Calculated properties

formula  space group  method  V/N [Å^3/atom]
CdB6O10  C2  DFT-HSE06  10.7